Crystal  Space group  Case  Method  Density of states within about 0.2 eV of the Fermi level [states/eV per atom]
monoclinic TaW7  C2/m  biaxially strained by -1.5% in the (001) plane  BLYP  0.423